DFT results

compound	symmetry	system	functional	remark	result
WSi$_{4}$C$_{5}$	P3m1, No. 156	substitutional B impurity at the Si site (BSi) (site 2 of 4), 1 out of 16	HSE06 hybrid DFT	-	density of states within about 0.4 eV of the Fermi energy 0.104 states/eV per atom
Fe$_{3}$Ir	P4/mmm, No. 123	substitutional Pt impurity at the Ir site (PtIr), 1 out of 8	r2SCAN+rVV10	-	density of states within about 0.4 eV of the Fermi energy 0.443 states/eV per atom; degree of spin polarisation around E$_{F}$ -35.01 %; total magnetic moment per cell 76.46 Bohr magnetons; highest spin magnetic moment among all atomic sites 3.102 Bohr magnetons
Zr12AgAl3	P4/mmm	-	DFT (PBEsol)	-	density of states within about 0.4 eV of the Fermi energy 0.910 states/eV per atom
Ag$_{2}$SnSbTe$_{4}$	P2/m, No. 10	neutral Te on the Sb site (TeSb), periodic cell with 32 atoms	HSE06 hybrid DFT	-	density of states within about 0.4 eV of the Fermi energy 0.249 states/eV per atom
V$_{5}$W$_{2}$Cr	I4/mmm, No. 139	substitutional Mo impurity at the Cr site ($\mathrm{Mo_{Cr}}$), 1 out of 4	DFT (PBEsol)	-	density of states within about 0.4 eV of the Fermi energy 1.109 states/eV per atom
ScIr$_{6}$Si$_{4}$	P$\bar{6}$m2, No. 187	substitutional As impurity at the Si site (AsSi) (6-fold site), 1 out of 12	vdW-DF-C09	-	density of states within about 0.4 eV of the Fermi energy 0.356 states/eV per atom
Zr$_{6}$FeSn$_{2}$	P$\bar{6}$2m, No. 189	-	HSE06 hybrid DFT	-	density of states within about 0.4 eV of the Fermi energy 0.778 states/eV per atom
MgSc2InN	P4/mmm	neutral H interstitial, 30-atom cell	HSE12+SOC	-	density of states within about 0.4 eV of the Fermi energy 0.155 states/eV per atom
NbSi3C4	Pm	-	DFT (PBEsol)	-	density of states within about 0.4 eV of the Fermi energy 0.218 states/eV per atom
Nb$_{5}$Cu$_{4}$Si$_{4}$	I4/m, No. 87	-	BEEF-vdW	-	density of states within about 0.4 eV of the Fermi energy 0.344 states/eV per atom
FeBi$_{2}$O$_{6}$	P4$_{2}$/mnm, No. 136	substitutional Si impurity at the Bi site (SiBi), 1 out of 8	HSE06 hybrid DFT	-	density of states within about 0.4 eV of the Fermi energy 0.068 states/eV per atom; degree of spin polarisation around E$_{F}$ 0.58 %; total magnetic moment per cell 16.29 Bohr magnetons; highest spin magnetic moment among all atomic sites 4.143 Bohr magnetons
V$_{2}$NAs	P6$_{3}$/mmc, No. 194	substitutional Nb impurity at the vanadium site ($\mathrm{Nb_{V}}$), 1 out of 16	r2SCAN+D3(BJ)	-	density of states within about 0.4 eV of the Fermi energy 0.737 states/eV per atom
Pt$_{2}$Sn$_{3}$	P6$_{3}$/mmc, No. 194	substitutional Sc impurity at the Pt site (ScPt), 25% Sc doping	r2SCAN+SOC	-	density of states within about 0.4 eV of the Fermi energy 0.367 states/eV per atom
ZrCd	P4/nmm	neutral Cd-on-Zr antisite, 36-atom cell	r2SCAN+rVV10	-	density of states within about 0.4 eV of the Fermi energy 0.666 states/eV per atom
Ti$_{3}$Fe$_{2}$Cu	P4/mmm, No. 123	-	DFT-LDA	-	density of states within about 0.4 eV of the Fermi energy 0.764 states/eV per atom
NpRh$_{2}$Ge$_{2}$	I4/mmm, No. 139	-	r2SCAN meta-GGA	-	density of states within about 0.4 eV of the Fermi energy 0.621 states/eV per atom; degree of spin polarisation around E$_{F}$ 31.64 %; highest spin magnetic moment among all atomic sites 3.862 Bohr magnetons
Pd$_{8}$InGa$_{2}$	Immm, No. 71	-	DFT (PBEsol)	-	density of states within about 0.4 eV of the Fermi energy 0.431 states/eV per atom
SrRhZnIn	R3m	neutral In-on-Rh antisite, 32-atom cell	SOGGA11	doubtful: the average over energy may be far from the value at the Fermi level itself, and can even change the other way	density of states within about 0.4 eV of the Fermi energy 0.575 states/eV per atom
Co$_{4}$PtNi$_{15}$	P4/mmm, No. 123	-	DFT (PBEsol)	-	density of states within about 0.4 eV of the Fermi energy 1.381 states/eV per atom; degree of spin polarisation around E$_{F}$ -67.70 %; highest spin magnetic moment among all atomic sites 1.766 Bohr magnetons
Ca$_{2}$NiZn$_{7}$	C222, No. 21	substitutional Ag impurity at the Zn site (AgZn) (site 2 of 5), 1 out of 21	MS0	doubtful	density of states within about 0.4 eV of the Fermi energy 0.445 states/eV per atom
Ta$_{4}$CrW$_{3}$N$_{4}$	I4mm, No. 107	-	HSE06 hybrid DFT	-	density of states within about 0.4 eV of the Fermi energy 0.227 states/eV per atom; Hill shear modulus 206.5 GPa; Hill Young's modulus E$_{H}$ 516.3 GPa; mixing enthalpy with respect to P4/nmm TaCrN and P4/nmm TaWN 6.946 meV/atom; Voigt-Reuss-Hill Poisson ratio ν$_{VRH}$ 0.250; v$_{L}$ (polycrystal) 6.228 km/s
Sc$_{2}$Fe$_{3}$Al	P6$_{3}$/mmc, No. 194	substitutional Ta impurity at the Sc site (TaSc), 1 out of 12	DFT (PBEsol)	-	density of states within about 0.4 eV of the Fermi energy 0.874 states/eV per atom; degree of spin polarisation around E$_{F}$ -9.36 %; total magnetic moment per cell 19.33 Bohr magnetons; highest spin magnetic moment among all atomic sites 1.452 Bohr magnetons
Y$_{2}$BiO$_{2}$	I4/mmm, No. 139	-	HSEsol	-	density of states within about 0.4 eV of the Fermi energy 0.105 states/eV per atom
Sc$_{8}$Ru$_{2}$Al	Cm, No. 8	substitutional Zr impurity at the Sc site (ZrSc) (5-fold site), 1 out of 24	DFT (PBEsol)	-	density of states within about 0.4 eV of the Fermi energy 0.908 states/eV per atom
Sc4Pt3Ga	R-3m	-	r2SCAN+SOC	-	density of states within about 0.4 eV of the Fermi energy 0.565 states/eV per atom
La$_{2}$Ir$_{4}$CuSi$_{3}$	P$\bar{4}$m2, No. 115	-	r2SCAN+D3(BJ)	-	density of states within about 0.4 eV of the Fermi energy 0.480 states/eV per atom
Sc6Zr3S2O	C2/m	-	DFT (PBEsol)	-	density of states within about 0.4 eV of the Fermi energy 0.988 states/eV per atom; maximum zone-centre vibrational frequency of the computational cell 430.5 cm^-1; mixing enthalpy with respect to Cmmm Sc$_{2}$ZrO and Cmmm Sc$_{2}$ZrS 25.33 meV/atom
W2AgCuAl8	P312	Ta substituting for W (next to 9 Al and 3 Cu), 1 in 6	HSE06 hybrid DFT	-	density of states within about 0.4 eV of the Fermi energy 0.364 states/eV per atom
Zr$_{4}$CuC$_{2}$N	R$\bar{3}$m, No. 166	-	optPBE-vdW	-	density of states within about 0.4 eV of the Fermi energy 0.522 states/eV per atom
TiAuZnGa	Pmmm, No. 47	-	DFT-LDA	-	density of states within about 0.4 eV of the Fermi energy 0.610 states/eV per atom
AuCu	Pmma	Cd substituting for Au, 1 in 16	r2SCAN meta-GGA	-	density of states within about 0.4 eV of the Fermi energy 0.280 states/eV per atom
TaSi$_{2}$C$_{3}$	Cm, No. 8	substitutional Hf impurity at the Ta site (HfTa) (site 2 of 2), 1 out of 6	DFT (PBEsol)	-	density of states within about 0.4 eV of the Fermi energy 0.263 states/eV per atom